crystal, space group, case, method, remark, highest-frequency Γ mode without LO–TO splitting [1/cm]
ε-Fe2N-type V2C, -, -, r²SCAN, without LO-TO splitting, 716
CaLa2Ru, R-3m, -, r²SCAN, without LO-TO splitting, 134
AlLa2Y, P4/mmm, using the MgLa2Y cell parameters, HSEsol, without LO-TO splitting, 155
W2Se3Te, P3m1, "+3% biaxial strain in the (0001) plane, other dimensions held", optB88-vdW, without LO-TO splitting, 276
SrMg2Sn2, I4/mmm, under uniaxial strain of +2.4% in the [110] direction, r²SCAN, without LO-TO splitting, 251
Hf3Ge3N8, R-3m, +1.5% isotropic strain within the (11-20) plane, r²SCAN, without LO-TO splitting, 846
HZnOF, Pnma, +4.5% shear deformation between [100] and [010], HSE06, without LO-TO splitting, 3740
MnNi7, Fm-3m, -, PBEsol, without LO-TO splitting, 312
SnSTe, I212121, under uniaxial strain of -3% in the [100] direction, r²SCAN, without LO-TO splitting, 325
ordered Al0.75In0.25Se, Pm-3m, under uniaxial strain of -0.8% in the [110] direction, r²SCAN, without LO-TO splitting, 183
WNbGe2, P-6m2, -, PET-OMAD-S (machine-learned potential), without LO-TO splitting, 305
Cu3AuAl4, P4/mmm, -, PET-OMat-S (machine-learned potential), doubtful: it relaxed to a cell whose proportions differ from the given one's by over 8%; without LO-TO splitting, 268
NiAuSn, I4/mmm, "+1.5% uniaxial strain along [100], other dimensions held", PBEsol, without LO-TO splitting, 199
stannite Cu2CdSiTe4, I-42m, "biaxially strained by +1.5% in the (001) plane, cell otherwise fixed", r²SCAN, without LO-TO splitting, 337
MgZn2SeTe2, Imm2, -, r²SCAN, without LO-TO splitting, 272
Ga3B4As7, R3m, -, PBEsol, without LO-TO splitting, 655
MgCu2SiS3Se, Cm, -, PBEsol, without LO-TO splitting, 489
Fe3GaAl2, P4/mmm, -1.2% biaxial strain in the (001) plane, r²SCAN, doubtful: it relaxed to a cell whose proportions differ from the given one's by over 8%; without LO-TO splitting, 340
NiCu4, I4/m, -, PET-OMat-S (machine-learned potential), without LO-TO splitting, 238
LaPdAu2, R3m, -, SevenNet-l3i5 (machine-learned potential), without LO-TO splitting, 133
Cs2AsCl5, I4mm, -, PET-MAD-S 1.6 (machine-learned potential), without LO-TO splitting, 363
1T-TaSe2, -, under uniaxial strain of -1.6% in the [11-20] direction, rVV10, without LO-TO splitting, 253
TaSnSSe3, P3m1, -, r²SCAN+D3(BJ), without LO-TO splitting, 328
In6PSb5, C222, +6.75% shear deformation between [100] and [010], PBEsol, without LO-TO splitting, 290